According to r2SCAN, tetragonal TbNi2Si2 (#129) (remark: 4f moments left out) has a magnetic moment per atom of 0.00 μB/atom. According to r2SCAN, Zn6BeAl10GeO24 (C2) has a magnetic moment per atom of 0.00 μB/atom. According to r2SCAN, Dy3Sc2Ga3O12 (Ia-3d) has an E<sub>b</sub> (hydrogenic donor) of 35.42 meV, an effective donor Bohr radius a<sub>D</sub> of 13.6 Å and a static dielectric constant for point-charge screening of 14.9. At the r2SCAN level, monoclinic Nd<sub>2</sub>PdO<sub>4</sub> (neodymium palladium oxide) (P2<sub>1</sub>/c) (no spin) (remark: 4f levels left out) shows a calculated minimum direct band gap of 0.52 eV. According to r2SCAN, tetragonal Np<sub>4</sub>Zr<sub>5</sub>C<sub>5</sub>N<sub>4</sub> (I4/mmm) has a magnetic moment per atom of 0.00 μB/atom. According to the study of a defect (r2SCAN, against HSE06's band edges), interstitial H in tetragonal Sr<sub>4</sub>Bi<sub>2</sub>O (strontium bismuth oxide) (I4/mmm) has an energy of formation of the defect with the Fermi energy at the gap centre, in the growth limit that favours it of 1.04 eV. At the r2SCAN level, the (111) surface plane of orthorhombic KCN (Pmmn) shows a surface energy γ of 0.19 J m-2. At the HSE06 level, HoGa3 (Pm-3m) (remark: 4f levels left out) shows a calculated energy band gap of 0.00 eV.